Relaxed structures from a DFT study of the reaction AlCl2* → AlCl* + Cl* (decomposition of an adsorbed fragment; the group's Cl moves to a surface Si atom that is two bonds from its site, and its Al atom bonds to a surface Si atom that is bonded to its site) at the two atoms of one dimer (Si-AlCl2 and Si-Cl) on otherwise clean Si0.5Ge0.5(001)-2×1, strained to the lattice of Si (−2.0%)

They can include metastable forms and reference structures, such as a clean host or a free molecule. Learned potentials proposed many of the starting structures, and made any amorphous part.

A slab (AlCl3Ge55H32Si57), relaxed in r2SCAN+rVV10 with the first 64 atoms held:
148
Lattice="15.3748 0 0 0 15.3748 0 0 0 25" pbc="T T F"
H 1.922 0.803 6.033
H 5.766 0.766 6
H 9.609 0.803 6.033
H 13.453 0.766 6
H 1.922 3.04 6.033
H 9.609 3.04 6.033
H 5.766 3.078 6
H 13.453 3.078 6
H 1.922 4.647 6.033
H 5.766 4.647 6.033
H 9.609 4.61 6
H 13.453 4.61 6
H 1.922 6.884 6.033
H 5.766 6.884 6.033
H 9.609 6.921 6
H 13.453 6.921 6
H 1.922 8.453 6
H 5.766 8.453 6
H 9.609 8.453 6
H 13.453 8.491 6.033
H 13.453 10.728 6.033
H 1.922 10.765 6
H 5.766 10.765 6
H 9.609 10.765 6
H 1.922 12.335 6.033
H 5.766 12.335 6.033
H 9.609 12.297 6
H 13.453 12.335 6.033
H 1.922 14.571 6.033
H 5.766 14.571 6.033
H 9.609 14.609 6
H 13.453 14.571 6.033
Si 1.922 1.922 7.018
Ge 5.766 1.922 7.018
Si 9.609 1.922 7.018
Ge 13.453 1.922 7.018
Si 1.922 5.766 7.018
Si 5.766 5.766 7.018
Ge 9.609 5.766 7.018
Ge 13.453 5.766 7.018
Ge 1.922 9.609 7.018
Ge 5.766 9.609 7.018
Ge 9.609 9.609 7.018
Si 13.453 9.609 7.018
Si 1.922 13.453 7.018
Si 5.766 13.453 7.018
Ge 9.609 13.453 7.018
Si 13.453 13.453 7.018
Si 0 1.922 8.424
Ge 3.844 1.922 8.424
Si 7.687 1.922 8.424
Ge 11.531 1.922 8.424
Ge 0 5.766 8.424
Si 3.844 5.766 8.424
Ge 7.687 5.766 8.424
Ge 11.531 5.766 8.424
Ge 0 9.609 8.424
Si 3.844 9.609 8.424
Si 7.687 9.609 8.424
Si 11.531 9.609 8.424
Ge 0 13.453 8.424
Ge 3.844 13.453 8.424
Si 7.687 13.453 8.424
Si 11.531 13.453 8.424
Si 7.694 0.002 9.781
Si 15.346 0.028 9.808
Ge 7.628 3.818 9.843
Si 11.566 3.839 9.826
Ge 15.295 3.813 9.839
Si 3.852 3.87 9.788
Si 0.02 7.687 9.82
Ge 3.882 7.69 9.818
Ge 7.694 7.712 9.843
Ge 11.582 7.716 9.843
Ge 3.845 11.502 9.839
Si 7.669 11.53 9.79
Si 11.524 11.531 9.775
Si 15.338 11.534 9.819
Ge 3.874 0 9.868
Ge 11.581 15.343 9.864
Si 1.888 0.034 11.123
Ge 1.926 3.82 11.146
Si 1.929 7.719 11.133
Si 1.868 11.515 11.131
Si 9.599 11.527 11.103
Si 9.588 15.357 11.143
Ge 9.625 3.791 11.165
Si 9.642 7.714 11.164
Si 13.4 3.811 11.299
Ge 5.687 3.856 11.328
Ge 13.531 7.705 11.315
Ge 5.786 11.521 11.314
Ge 13.419 11.548 11.265
Ge 5.836 15.373 11.315
Si 13.511 15.373 11.307
Ge 5.787 7.703 11.355
Si 1.926 1.89 12.509
Si 9.591 1.857 12.531
Ge 1.925 5.799 12.529
Ge 9.597 5.777 12.519
Si 1.899 9.621 12.472
Si 9.567 9.627 12.466
Si 9.573 13.437 12.46
Ge 1.894 13.471 12.482
Si 13.436 1.911 12.691
Si 13.505 9.638 12.724
Si 13.479 13.469 12.719
Ge 5.71 1.921 12.809
Ge 13.522 5.726 12.763
Ge 5.782 5.772 12.84
Ge 5.77 13.45 12.818
Ge 5.772 9.624 12.855
Ge 0.048 2.041 14.025
Si 3.671 9.52 14.041
Ge 11.464 9.574 13.973
Si 0.1 9.709 14.012
Si 0.045 13.277 14.048
Ge 11.446 13.621 14.004
Si 3.674 1.79 14.073
Ge 11.461 1.822 14.054
Ge 7.766 2.002 14.14
Si 0.117 5.63 14.132
Ge 11.496 5.795 14.115
Si 7.855 9.701 14.07
Si 7.826 13.323 14.062
Si 3.718 13.624 14.085
Ge 7.826 5.704 14.169
Ge 3.76 5.951 14.195
Si 0.952 7.69 14.803
Ge 2.802 11.576 14.846
Si 8.7 15.33 14.838
Si 10.51 3.811 14.875
Ge 2.817 3.85 14.923
Ge 10.488 11.586 14.881
Ge 0.91 15.317 14.901
Si 10.761 7.726 15.291
Si 8.371 7.75 15.295
Si 0.503 11.491 15.538
Si 0.514 3.828 15.616
Si 3.144 7.811 15.604
Si 8.206 11.522 15.571
Ge 3.285 0.014 15.721
Ge 10.98 0.002 15.715
Ge 8.269 3.833 15.792
Cl 11.583 7.805 17.198
Al 7.518 7.735 17.556
Cl 5.987 6.378 18.007
Cl 8.181 8.994 19.078

A slab (AlCl3Ge55H32Si57), relaxed in r2SCAN+rVV10 with the first 64 atoms held:
148
Lattice="15.3748 0 0 0 15.3748 0 0 0 25" pbc="T T F"
H 1.922 0.803 6.033
H 5.766 0.766 6
H 9.609 0.803 6.033
H 13.453 0.766 6
H 1.922 3.04 6.033
H 9.609 3.04 6.033
H 5.766 3.078 6
H 13.453 3.078 6
H 1.922 4.647 6.033
H 5.766 4.647 6.033
H 9.609 4.61 6
H 13.453 4.61 6
H 1.922 6.884 6.033
H 5.766 6.884 6.033
H 9.609 6.921 6
H 13.453 6.921 6
H 1.922 8.453 6
H 5.766 8.453 6
H 9.609 8.453 6
H 13.453 8.491 6.033
H 13.453 10.728 6.033
H 1.922 10.765 6
H 5.766 10.765 6
H 9.609 10.765 6
H 1.922 12.335 6.033
H 5.766 12.335 6.033
H 9.609 12.297 6
H 13.453 12.335 6.033
H 1.922 14.571 6.033
H 5.766 14.571 6.033
H 9.609 14.609 6
H 13.453 14.571 6.033
Si 1.922 1.922 7.018
Ge 5.766 1.922 7.018
Si 9.609 1.922 7.018
Ge 13.453 1.922 7.018
Si 1.922 5.766 7.018
Si 5.766 5.766 7.018
Ge 9.609 5.766 7.018
Ge 13.453 5.766 7.018
Ge 1.922 9.609 7.018
Ge 5.766 9.609 7.018
Ge 9.609 9.609 7.018
Si 13.453 9.609 7.018
Si 1.922 13.453 7.018
Si 5.766 13.453 7.018
Ge 9.609 13.453 7.018
Si 13.453 13.453 7.018
Si 0 1.922 8.424
Ge 3.844 1.922 8.424
Si 7.687 1.922 8.424
Ge 11.531 1.922 8.424
Ge 0 5.766 8.424
Si 3.844 5.766 8.424
Ge 7.687 5.766 8.424
Ge 11.531 5.766 8.424
Ge 0 9.609 8.424
Si 3.844 9.609 8.424
Si 7.687 9.609 8.424
Si 11.531 9.609 8.424
Ge 0 13.453 8.424
Ge 3.844 13.453 8.424
Si 7.687 13.453 8.424
Si 11.531 13.453 8.424
Si 7.668 -0.001 9.795
Si 15.314 0.029 9.816
Ge 7.675 3.817 9.837
Si 11.598 3.847 9.835
Ge 15.326 3.816 9.845
Si 3.89 3.867 9.789
Ge 3.822 7.686 9.815
Ge 7.665 7.715 9.843
Ge 11.555 7.713 9.834
Si 15.347 7.685 9.824
Ge 3.878 11.505 9.833
Si 7.702 11.528 9.768
Si 11.571 11.535 9.772
Si 15.369 11.534 9.814
Ge 11.539 15.343 9.867
Ge 3.833 15.372 9.876
Si 1.846 0.026 11.148
Ge 1.973 3.812 11.145
Si 1.869 7.713 11.146
Si 1.908 11.511 11.118
Si 9.634 11.544 11.067
Ge 9.66 3.808 11.181
Si 9.613 7.72 11.154
Si 9.553 15.342 11.171
Si 13.46 0.006 11.305
Ge 5.747 3.832 11.316
Si 13.439 3.833 11.317
Ge 5.731 7.695 11.327
Ge 13.479 7.713 11.325
Ge 5.836 11.537 11.287
Ge 13.474 11.549 11.273
Ge 5.79 15.36 11.324
Si 9.693 9.65 12.411
Si 1.919 1.894 12.523
Si 9.596 1.865 12.534
Ge 1.909 5.784 12.54
Ge 9.647 5.805 12.536
Si 1.91 9.628 12.466
Ge 1.901 13.445 12.497
Si 9.575 13.404 12.476
Si 13.434 1.923 12.693
Si 13.49 9.643 12.741
Si 13.482 13.482 12.712
Ge 5.716 1.912 12.82
Ge 13.477 5.748 12.795
Ge 5.724 5.764 12.805
Ge 5.744 9.625 12.794
Ge 5.796 13.431 12.83
Si 7.887 9.612 13.883
Ge 0.039 1.875 14.04
Si 0.107 9.552 13.999
Si 3.676 9.707 14.036
Ge 11.465 9.731 14.02
Ge 11.457 13.295 13.99
Ge 7.782 1.747 14.131
Si 3.68 1.995 14.084
Ge 11.467 2.052 14.076
Ge 7.764 5.813 14.136
Si 0.089 5.923 14.133
Si 3.74 13.274 14.081
Si 7.851 13.491 14.09
Si 0.038 13.577 14.072
Ge 3.744 5.636 14.225
Ge 11.446 5.709 14.168
Si 2.8 7.704 14.828
Si 0.946 11.573 14.781
Si 0.949 3.9 14.854
Ge 2.848 15.307 14.885
Ge 10.548 15.344 14.87
Ge 8.773 3.786 15.009
Si 8.662 11.504 15.029
Si 10.918 7.768 15.248
Si 8.514 7.784 15.258
Si 0.572 7.78 15.532
Si 8.268 15.266 15.617
Ge 0.468 0.004 15.69
Si 11.069 3.841 15.668
Ge 3.219 11.488 15.667
Ge 11.046 11.525 15.72
Ge 3.208 3.74 15.759
Al 7.114 8.928 16.787
Cl 11.629 7.865 17.2
Cl 7.501 11.07 17.158
Cl 5.254 8.411 17.587

A slab (AlCl3Ge55H32Si57), relaxed in r2SCAN+rVV10 with the first 64 atoms held:
148
Lattice="15.3748 0 0 0 15.3748 0 0 0 25" pbc="T T F"
H 1.922 0.803 6.033
H 5.766 0.766 6
H 9.609 0.803 6.033
H 13.453 0.766 6
H 1.922 3.04 6.033
H 9.609 3.04 6.033
H 5.766 3.078 6
H 13.453 3.078 6
H 1.922 4.647 6.033
H 5.766 4.647 6.033
H 9.609 4.61 6
H 13.453 4.61 6
H 1.922 6.884 6.033
H 5.766 6.884 6.033
H 9.609 6.921 6
H 13.453 6.921 6
H 1.922 8.453 6
H 5.766 8.453 6
H 9.609 8.453 6
H 13.453 8.491 6.033
H 13.453 10.728 6.033
H 1.922 10.765 6
H 5.766 10.765 6
H 9.609 10.765 6
H 1.922 12.335 6.033
H 5.766 12.335 6.033
H 9.609 12.297 6
H 13.453 12.335 6.033
H 1.922 14.571 6.033
H 5.766 14.571 6.033
H 9.609 14.609 6
H 13.453 14.571 6.033
Si 1.922 1.922 7.018
Ge 5.766 1.922 7.018
Si 9.609 1.922 7.018
Ge 13.453 1.922 7.018
Si 1.922 5.766 7.018
Si 5.766 5.766 7.018
Ge 9.609 5.766 7.018
Ge 13.453 5.766 7.018
Ge 1.922 9.609 7.018
Ge 5.766 9.609 7.018
Ge 9.609 9.609 7.018
Si 13.453 9.609 7.018
Si 1.922 13.453 7.018
Si 5.766 13.453 7.018
Ge 9.609 13.453 7.018
Si 13.453 13.453 7.018
Si 0 1.922 8.424
Ge 3.844 1.922 8.424
Si 7.687 1.922 8.424
Ge 11.531 1.922 8.424
Ge 0 5.766 8.424
Si 3.844 5.766 8.424
Ge 7.687 5.766 8.424
Ge 11.531 5.766 8.424
Ge 0 9.609 8.424
Si 3.844 9.609 8.424
Si 7.687 9.609 8.424
Si 11.531 9.609 8.424
Ge 0 13.453 8.424
Ge 3.844 13.453 8.424
Si 7.687 13.453 8.424
Si 11.531 13.453 8.424
Si 7.687 0 9.789
Si 15.329 0.028 9.815
Ge 7.653 3.818 9.845
Si 11.579 3.845 9.832
Ge 15.298 3.814 9.839
Si 3.859 3.87 9.795
Ge 3.86 7.688 9.803
Ge 7.693 7.715 9.835
Ge 11.58 7.71 9.844
Si 15.373 7.686 9.825
Ge 3.848 11.507 9.841
Si 7.681 11.531 9.778
Si 11.552 11.535 9.764
Si 15.351 11.532 9.814
Ge 3.863 -0.001 9.867
Ge 11.555 15.339 9.877
Si 1.877 0.034 11.122
Ge 1.928 3.818 11.149
Si 1.915 7.723 11.125
Si 1.875 11.517 11.136
Si 9.62 11.544 11.065
Ge 9.644 3.81 11.184
Si 9.634 7.719 11.158
Si 9.564 15.338 11.177
Ge 5.713 3.839 11.327
Si 13.414 3.819 11.312
Ge 5.769 7.705 11.315
Ge 13.516 7.7 11.339
Ge 5.801 11.548 11.301
Ge 13.446 11.534 11.261
Ge 5.82 15.369 11.316
Si 13.486 15.366 11.318
Si 9.684 9.653 12.406
Si 1.924 1.887 12.511
Si 9.595 1.865 12.535
Ge 1.914 5.806 12.521
Ge 9.654 5.804 12.545
Si 1.909 9.617 12.471
Si 9.567 13.398 12.484
Ge 1.896 13.475 12.487
Si 13.431 1.91 12.698
Si 13.489 9.635 12.743
Si 13.473 13.455 12.716
Ge 5.712 1.915 12.823
Ge 13.491 5.724 12.802
Ge 5.742 5.782 12.805
Ge 5.745 9.629 12.794
Ge 5.786 13.451 12.839
Si 7.88 9.629 13.873
Ge 0.046 2.035 14.028
Si 3.681 9.518 14.041
Si 0.105 9.698 14.005
Ge 11.461 9.723 14.012
Si 0.041 13.269 14.046
Ge 11.45 13.276 13.996
Ge 7.78 1.749 14.131
Si 3.673 1.777 14.075
Ge 11.464 2.043 14.079
Si 0.114 5.634 14.136
Si 7.841 13.493 14.104
Si 3.724 13.627 14.085
Ge 11.458 5.693 14.175
Ge 7.772 5.811 14.152
Ge 3.743 5.949 14.184
Si 0.965 7.688 14.817
Ge 2.814 11.577 14.843
Ge 2.819 3.839 14.916
Ge 0.902 15.308 14.905
Ge 10.55 15.331 14.874
Ge 8.774 3.78 15.022
Si 8.646 11.498 15.037
Si 8.49 7.818 15.224
Si 10.891 7.756 15.224
Si 0.519 11.481 15.527
Si 0.524 3.827 15.61
Si 3.175 7.809 15.615
Si 8.271 15.271 15.619
Ge 3.28 0.007 15.727
Si 11.073 3.829 15.677
Ge 11.033 11.508 15.722
Cl 11.518 7.884 17.218
Cl 7.523 10.984 17.173
Al 7.725 8.776 17.283
Cl 7.155 8.139 19.172

A slab (AlCl3Ge55H32Si57), relaxed in r2SCAN+rVV10 with the first 64 atoms held:
148
Lattice="15.3748 0 0 0 15.3748 0 0 0 25" pbc="T T F"
H 1.922 0.803 6.033
H 5.766 0.766 6
H 9.609 0.803 6.033
H 13.453 0.766 6
H 1.922 3.04 6.033
H 9.609 3.04 6.033
H 5.766 3.078 6
H 13.453 3.078 6
H 1.922 4.647 6.033
H 5.766 4.647 6.033
H 9.609 4.61 6
H 13.453 4.61 6
H 1.922 6.884 6.033
H 5.766 6.884 6.033
H 9.609 6.921 6
H 13.453 6.921 6
H 1.922 8.453 6
H 5.766 8.453 6
H 9.609 8.453 6
H 13.453 8.491 6.033
H 13.453 10.728 6.033
H 1.922 10.765 6
H 5.766 10.765 6
H 9.609 10.765 6
H 1.922 12.335 6.033
H 5.766 12.335 6.033
H 9.609 12.297 6
H 13.453 12.335 6.033
H 1.922 14.571 6.033
H 5.766 14.571 6.033
H 9.609 14.609 6
H 13.453 14.571 6.033
Si 1.922 1.922 7.018
Ge 5.766 1.922 7.018
Si 9.609 1.922 7.018
Ge 13.453 1.922 7.018
Si 1.922 5.766 7.018
Si 5.766 5.766 7.018
Ge 9.609 5.766 7.018
Ge 13.453 5.766 7.018
Ge 1.922 9.609 7.018
Ge 5.766 9.609 7.018
Ge 9.609 9.609 7.018
Si 13.453 9.609 7.018
Si 1.922 13.453 7.018
Si 5.766 13.453 7.018
Ge 9.609 13.453 7.018
Si 13.453 13.453 7.018
Si 0 1.922 8.424
Ge 3.844 1.922 8.424
Si 7.687 1.922 8.424
Ge 11.531 1.922 8.424
Ge 0 5.766 8.424
Si 3.844 5.766 8.424
Ge 7.687 5.766 8.424
Ge 11.531 5.766 8.424
Ge 0 9.609 8.424
Si 3.844 9.609 8.424
Si 7.687 9.609 8.424
Si 11.531 9.609 8.424
Ge 0 13.453 8.424
Ge 3.844 13.453 8.424
Si 7.687 13.453 8.424
Si 11.531 13.453 8.424
Si 7.677 0.001 9.791
Si 15.318 0.027 9.813
Ge 7.657 3.818 9.837
Si 11.582 3.845 9.835
Ge 15.321 3.816 9.847
Si 3.884 3.868 9.787
Ge 3.841 7.685 9.82
Ge 11.567 7.714 9.831
Si 15.361 7.688 9.819
Ge 3.863 11.504 9.827
Si 7.696 11.528 9.767
Si 11.563 11.537 9.775
Si 15.353 11.536 9.821
Ge 7.68 7.711 9.852
Ge 11.55 15.341 9.865
Ge 3.834 15.372 9.878
Si 1.846 0.026 11.15
Ge 1.97 3.814 11.145
Si 1.882 7.715 11.143
Si 1.897 11.512 11.119
Si 9.623 11.544 11.071
Ge 9.639 3.798 11.18
Si 9.638 7.712 11.163
Si 9.562 15.344 11.165
Si 13.472 -0.001 11.305
Ge 5.729 3.841 11.32
Si 13.425 3.825 11.31
Ge 5.749 7.68 11.345
Ge 13.494 7.73 11.312
Ge 5.821 11.523 11.271
Ge 13.457 11.562 11.291
Ge 5.801 15.37 11.315
Si 9.696 9.649 12.416
Si 1.921 1.895 12.524
Si 9.599 1.858 12.54
Ge 1.916 5.788 12.539
Ge 9.592 5.789 12.545
Si 1.91 9.628 12.466
Ge 1.889 13.444 12.499
Si 9.619 13.413 12.474
Si 13.434 1.921 12.685
Si 13.487 9.645 12.747
Si 13.444 13.493 12.744
Ge 5.724 1.911 12.816
Ge 5.761 5.755 12.838
Ge 13.507 5.755 12.759
Ge 5.744 9.626 12.793
Ge 5.761 13.427 12.793
Si 7.887 9.605 13.884
Ge 0.037 1.874 14.036
Si 0.107 9.556 13.998
Si 3.676 9.705 14.036
Ge 11.464 9.754 14.032
Si 7.81 13.387 14.048
Ge 11.411 13.438 14.047
Ge 11.47 1.823 14.063
Si 3.687 1.997 14.081
Ge 7.782 1.991 14.149
Ge 11.493 5.825 14.136
Si 0.096 5.928 14.131
Si 3.729 13.271 14.082
Si 0.023 13.58 14.074
Ge 3.754 5.633 14.222
Ge 7.799 5.674 14.19
Si 0.944 3.899 14.849
Si 2.804 7.698 14.826
Si 0.94 11.58 14.782
Si 10.533 3.822 14.888
Ge 2.851 15.311 14.883
Si 8.777 15.342 14.863
Si 8.724 11.475 15.04
Si 8.442 7.744 15.235
Si 10.837 7.815 15.267
Si 0.574 7.783 15.532
Ge 0.472 0.005 15.688
Ge 3.217 11.484 15.669
Ge 11.091 11.578 15.71
Ge 11.045 15.317 15.675
Ge 3.202 3.742 15.754
Ge 8.287 3.815 15.809
Al 7.119 8.903 16.828
Cl 11.563 7.845 17.214
Cl 7.512 11.056 17.162
Cl 5.271 8.418 17.673

A slab (AlCl3Ge55H32Si57), relaxed in r2SCAN+rVV10 with the first 64 atoms held:
148
Lattice="15.3748 0 0 0 15.3748 0 0 0 25" pbc="T T F"
H 1.922 0.803 6.033
H 5.766 0.766 6
H 9.609 0.803 6.033
H 13.453 0.766 6
H 1.922 3.04 6.033
H 9.609 3.04 6.033
H 5.766 3.078 6
H 13.453 3.078 6
H 1.922 4.647 6.033
H 5.766 4.647 6.033
H 9.609 4.61 6
H 13.453 4.61 6
H 1.922 6.884 6.033
H 5.766 6.884 6.033
H 9.609 6.921 6
H 13.453 6.921 6
H 1.922 8.453 6
H 5.766 8.453 6
H 9.609 8.453 6
H 13.453 8.491 6.033
H 13.453 10.728 6.033
H 1.922 10.765 6
H 5.766 10.765 6
H 9.609 10.765 6
H 1.922 12.335 6.033
H 5.766 12.335 6.033
H 9.609 12.297 6
H 13.453 12.335 6.033
H 1.922 14.571 6.033
H 5.766 14.571 6.033
H 9.609 14.609 6
H 13.453 14.571 6.033
Si 1.922 1.922 7.018
Ge 5.766 1.922 7.018
Si 9.609 1.922 7.018
Ge 13.453 1.922 7.018
Si 1.922 5.766 7.018
Si 5.766 5.766 7.018
Ge 9.609 5.766 7.018
Ge 13.453 5.766 7.018
Ge 1.922 9.609 7.018
Ge 5.766 9.609 7.018
Ge 9.609 9.609 7.018
Si 13.453 9.609 7.018
Si 1.922 13.453 7.018
Si 5.766 13.453 7.018
Ge 9.609 13.453 7.018
Si 13.453 13.453 7.018
Si 0 1.922 8.424
Ge 3.844 1.922 8.424
Si 7.687 1.922 8.424
Ge 11.531 1.922 8.424
Ge 0 5.766 8.424
Si 3.844 5.766 8.424
Ge 7.687 5.766 8.424
Ge 11.531 5.766 8.424
Ge 0 9.609 8.424
Si 3.844 9.609 8.424
Si 7.687 9.609 8.424
Si 11.531 9.609 8.424
Ge 0 13.453 8.424
Ge 3.844 13.453 8.424
Si 7.687 13.453 8.424
Si 11.531 13.453 8.424
Si 15.308 0.021 9.826
Ge 7.655 3.818 9.843
Si 11.571 3.845 9.845
Ge 15.336 3.808 9.839
Si 3.904 3.876 9.8
Ge 3.837 7.681 9.817
Ge 7.659 7.705 9.844
Ge 11.55 7.713 9.832
Si 15.362 7.686 9.813
Ge 3.867 11.503 9.827
Si 7.688 11.535 9.763
Si 11.565 11.538 9.768
Si 15.366 11.542 9.814
Si 7.69 15.372 9.8
Ge 3.825 0.006 9.868
Ge 11.559 15.345 9.865
Ge 1.981 3.812 11.146
Si 1.879 7.72 11.139
Si 1.902 11.512 11.121
Si 9.622 11.551 11.051
Si 1.844 0.03 11.151
Ge 9.623 3.81 11.209
Si 9.61 7.706 11.152
Si 9.59 15.339 11.181
Ge 5.79 0.024 11.294
Si 13.438 3.791 11.288
Ge 5.735 7.671 11.346
Ge 13.491 7.718 11.293
Ge 5.82 11.517 11.278
Ge 13.468 11.574 11.268
Si 13.457 15.345 11.338
Ge 5.752 3.887 11.361
Si 9.595 9.654 12.369
Si 1.924 1.896 12.532
Ge 1.939 5.792 12.526
Si 1.903 9.629 12.473
Ge 1.887 13.448 12.494
Si 9.641 13.394 12.484
Si 9.594 1.853 12.564
Ge 9.563 5.814 12.584
Si 13.437 1.902 12.697
Ge 13.555 5.719 12.708
Si 13.517 9.657 12.69
Ge 5.728 13.461 12.748
Ge 5.721 1.933 12.817
Ge 5.733 9.604 12.789
Si 13.431 13.447 12.798
Ge 5.831 5.803 12.924
Ge 11.451 9.7 13.845
Si 7.842 9.629 13.898
Si 7.789 13.489 13.936
Si 0.093 9.54 14.003
Si 3.675 9.708 14.037
Ge 0.038 1.847 14.051
Ge 11.475 1.764 14.085
Si 3.689 2.009 14.094
Ge 11.554 5.692 14.065
Si 0.116 5.9 14.105
Si 3.726 13.284 14.073
Si 0.037 13.552 14.077
Ge 7.762 2.064 14.181
Ge 3.765 5.653 14.224
Ge 11.386 13.433 14.168
Ge 7.872 5.837 14.37
Si 0.953 3.873 14.848
Si 2.785 7.708 14.822
Si 0.953 11.552 14.785
Si 8.732 0.029 14.863
Si 10.527 3.761 14.912
Ge 2.855 15.32 14.889
Si 10.855 7.732 14.962
Si 8.367 11.558 15.062
Si 8.553 8 15.441
Si 0.552 7.757 15.519
Ge 10.744 11.343 15.548
Ge 3.23 11.491 15.667
Ge 0.475 15.353 15.697
Ge 3.208 3.759 15.755
Ge 10.987 15.32 15.762
Ge 8.306 3.859 15.865
Cl 7.407 11.467 16.946
Cl 11.655 7.98 17.025
Al 9.783 9.486 17.169
Cl 9.576 9.684 19.247

A slab (AlCl3Ge55H32Si57), relaxed in r2SCAN+rVV10 with the first 64 atoms held:
148
Lattice="15.3748 0 0 0 15.3748 0 0 0 25" pbc="T T F"
H 1.922 0.803 6.033
H 5.766 0.766 6
H 9.609 0.803 6.033
H 13.453 0.766 6
H 1.922 3.04 6.033
H 9.609 3.04 6.033
H 5.766 3.078 6
H 13.453 3.078 6
H 1.922 4.647 6.033
H 5.766 4.647 6.033
H 9.609 4.61 6
H 13.453 4.61 6
H 1.922 6.884 6.033
H 5.766 6.884 6.033
H 9.609 6.921 6
H 13.453 6.921 6
H 1.922 8.453 6
H 5.766 8.453 6
H 9.609 8.453 6
H 13.453 8.491 6.033
H 13.453 10.728 6.033
H 1.922 10.765 6
H 5.766 10.765 6
H 9.609 10.765 6
H 1.922 12.335 6.033
H 5.766 12.335 6.033
H 9.609 12.297 6
H 13.453 12.335 6.033
H 1.922 14.571 6.033
H 5.766 14.571 6.033
H 9.609 14.609 6
H 13.453 14.571 6.033
Si 1.922 1.922 7.018
Ge 5.766 1.922 7.018
Si 9.609 1.922 7.018
Ge 13.453 1.922 7.018
Si 1.922 5.766 7.018
Si 5.766 5.766 7.018
Ge 9.609 5.766 7.018
Ge 13.453 5.766 7.018
Ge 1.922 9.609 7.018
Ge 5.766 9.609 7.018
Ge 9.609 9.609 7.018
Si 13.453 9.609 7.018
Si 1.922 13.453 7.018
Si 5.766 13.453 7.018
Ge 9.609 13.453 7.018
Si 13.453 13.453 7.018
Si 0 1.922 8.424
Ge 3.844 1.922 8.424
Si 7.687 1.922 8.424
Ge 11.531 1.922 8.424
Ge 0 5.766 8.424
Si 3.844 5.766 8.424
Ge 7.687 5.766 8.424
Ge 11.531 5.766 8.424
Ge 0 9.609 8.424
Si 3.844 9.609 8.424
Si 7.687 9.609 8.424
Si 11.531 9.609 8.424
Ge 0 13.453 8.424
Ge 3.844 13.453 8.424
Si 7.687 13.453 8.424
Si 11.531 13.453 8.424
Si 7.679 0.005 9.798
Si 15.318 0.026 9.812
Ge 7.652 3.817 9.826
Si 11.606 3.832 9.814
Ge 15.332 3.812 9.838
Si 3.877 3.862 9.776
Ge 3.837 7.693 9.816
Ge 11.565 7.727 9.83
Si 15.366 7.692 9.816
Ge 3.871 11.499 9.839
Si 7.694 11.525 9.78
Si 11.542 11.527 9.795
Si 15.348 11.534 9.827
Ge 3.834 0.001 9.878
Ge 7.678 7.713 9.853
Ge 11.546 15.349 9.869
Si 1.845 0.02 11.15
Ge 1.972 3.811 11.145
Ge 9.658 3.762 11.126
Si 1.883 7.719 11.145
Si 1.897 11.509 11.121
Si 9.602 11.512 11.115
Si 9.637 7.776 11.165
Si 9.563 15.346 11.184
Ge 5.72 3.835 11.299
Si 13.44 3.812 11.295
Ge 5.739 7.722 11.337
Ge 13.499 7.752 11.3
Ge 5.828 11.509 11.301
Ge 13.447 11.555 11.299
Ge 5.8 15.359 11.321
Si 13.471 15.362 11.303
Ge 9.726 5.777 12.404
Si 1.908 1.892 12.52
Ge 1.947 5.786 12.533
Si 1.899 9.628 12.477
Si 9.606 9.643 12.542
Ge 1.893 13.442 12.502
Si 9.623 13.413 12.471
Si 9.564 1.885 12.564
Si 13.438 1.911 12.675
Ge 13.57 5.756 12.705
Ge 5.684 1.917 12.81
Ge 5.727 5.767 12.769
Si 13.456 9.645 12.771
Ge 5.774 13.428 12.81
Si 13.435 13.488 12.75
Ge 5.767 9.62 12.861
Ge 7.865 5.788 13.902
Ge 0.027 1.851 14.042
Si 0.088 9.542 14.005
Si 3.67 9.709 14.044
Si 7.842 13.344 14.025
Ge 11.469 1.808 14.058
Si 3.66 1.992 14.087
Si 0.123 5.917 14.113
Ge 11.569 5.882 14.056
Si 7.834 9.637 14.113
Ge 11.438 9.773 14.077
Si 3.734 13.263 14.088
Ge 11.405 13.397 14.056
Si 0.022 13.561 14.067
Ge 7.725 1.926 14.181
Ge 3.77 5.635 14.233
Si 0.942 3.879 14.833
Si 10.702 3.875 14.834
Si 2.801 7.7 14.823
Si 0.933 11.562 14.787
Ge 2.845 15.296 14.889
Si 8.77 15.286 14.9
Si 8.457 7.684 15.304
Si 10.841 7.782 15.252
Si 8.567 11.523 15.33
Ge 8.408 3.919 15.507
Si 0.573 7.765 15.529
Ge 3.207 11.482 15.68
Ge 11.045 15.302 15.666
Ge 0.463 15.356 15.691
Ge 3.194 3.739 15.757
Ge 11.035 11.587 15.758
Al 7.56 5.936 16.719
Cl 7.501 11.583 17.133
Cl 11.613 7.704 17.181
Cl 5.694 5.874 17.678
